DFT results

Crystal; Space group; System; Method; Remark; Result
interstitial Cl in amorphous In-Ga-Zn oxide (In:Ga:Zn = 2:3:1); -; at a site where it rests at charge -1 as a chloride ion, with Cl bonded to In at 2.45 Å, Ga at 2.68 Å, In at 2.89 Å, Fermi level at the conduction band minimum, against ½Cl2; r²SCAN; "a learned potential made the glass; not checked against measurements; one site in one model; includes a lasting rearrangement of the glass"; defect formation energy, q = -1 -0.38 eV
Ru atom inserted into amorphous Si3N4; -; EF halfway between the valence and conduction band edges; r2SCAN+rVV10 on r2SCAN geometries; "not checked against measurements; a learned potential made the glass; the guest binds to a flaw of the glass in some cells"; thermodynamically stable charge state 0.00 e
monoclinic (P21/c) Hf0.5Zr0.5O2 with Ti on 12.5% of the cation sites; -; clamped to the polar phase's (111) plane at 0% biaxial strain, in its own lowest orientation, one quasi-random Hf14Zr14Ti4O64 cell; r2SCAN+rVV10; "not checked against measurements; the monoclinic phase is strongly distorted"; "short lattice constant of the pseudocubic cell 5.039 angstrom; intermediate axis length of the pseudocubic unit cell 5.140 angstrom; longest edge of the pseudocubic cell 5.377 angstrom"
gaseous ScH(OMe)2; -; name: hydridodimethoxoscandium; ωB97M-V//ωB97X-D3(BJ); -; "Sc 3d contribution to the orbital occupied by the extra electron at the optimized anion geometry 34 %; Sc 4s contribution to the orbital occupied by the extra electron at the optimized anion geometry 32 %; fraction of the relaxed anion's excess-electron orbital outside the occupied free-atom shells 30 %; r.m.s. radius of the attached electron's orbital in the geometry-optimised anion 2.4 angstrom"
amorphous InGaZnO4 of low density (5.53 g/cm³); -; "O atom (bonded to 4 In; 3.38 Å from the defect) at an O vacancy (charge 0; the missing O was bonded to 2 In, 1 Ga and 1 Zn; nearest metals Ga at 1.4 Å, Zn at 1.6 Å, In at 2.5 Å, In at 2.9 Å and Ga at 3.1 Å)"; HSE06 on r2SCAN geometries; "such values missed their lab check; a learned potential made the glass"; oxygen-17 quadrupolar coupling C_Q 2.78 MHz
an interstitial O2 molecule in amorphous Ga-Zn oxide (Ga:Zn = 1:1); -; at a site beside a void where it rests at charge 0 as a triplet O2 molecule, with O bonded to no metal, and O bonded to Zn at 2.39 Å; HISS; "a learned potential made the glass; not checked against measurements, and a related check on crystals missed; one site in one model"; U_eff -0.24 eV
electron-induced heterolytic cleavage CHI2 → CI2⁺ + H⁻ in the gas phase; -; -; r2SCAN-D4//ωB97X-D3(BJ); not checked against measurements; thermochemical onset at 0 K 11.18 eV
the reactant complex of the gas-phase oxidative addition Ru(CH2CHCH2)2 + SiH2Cl2 → RuH(CH2CHCH2)2(SiHCl2); -; singlet; ωB97M-V//ωB97X-D3(BJ); not checked against measurements; enthalpy at 298 K with respect to the infinitely separated reactants -101.0 kJ/mol
SiCl4 adsorbed on fluorinated monoclinic HfO2(001), with 7.6 bridging F per nm²; -; coverage 0.95 per nm², intact; r2SCAN+rVV10; "one of several forms of this termination; the surface is metastable, as it has a lower form; at best metastable, as a reacted form is lower in r2SCAN+rVV10"; "slab deformation energy 0.04 eV; energy cost of distorting the adsorbate from its free geometry to its adsorbed geometry 0.02 eV; ΔE_int of the deformed adsorbate and slab -0.63 eV; Ec^nl contribution to E_ads -0.37 eV; ΔZPE of adsorption 0.02 eV; top harmonic vibrational wavenumber of the adsorbate 624 cm-1"
Si(110) surface with all other surface sites capped by H; -; reaction GeH3C4H9(g) → GeH2C4H9* + H* (dissociative adsorption) at two bonded surface atoms (bare Si and bare Si), periodic surface cell, 1.25 nm²; RPBE//r2SCAN+rVV10; "r2SCAN+rVV10 missed its lab check on barriers; other bonds change too; the product isn't quite the equation's"; Ea,rev 0.96 eV
isolated neutral Cd–Tl atom pair; -; lowest potential curve found, separated-atom asymptote set to zero; scalar-relativistic Hartree-Fock; not checked against measurements; "interaction potential at an internuclear distance of 0.9 Å 523.6 eV; interaction potential at an internuclear distance of 1 Å 336.3 eV; interaction potential at an internuclear distance of 1.1 Å 220.7 eV"
4H-CSi; P6_3mc, #186; B–O complex (B_Si–O_i), 4H polytype, charge 0, spin 1/2, on the hexagonal site of Si, about C1 symmetry, nucleus: Si with 4 C at 1.82 to 1.89 Å, 1.82 Å from the atom with the most spin, mean of 2 alike; r2SCAN on HSE06 geometries; -; N↑ − N↓ in the atom's Voronoi cell 0.011 electrons